{"formula": "BiInO3", "sg": "R32, rhombohedral", "xc": "PBE0@PBE", "calculated minimum vertical band gap [eV]": 3.523}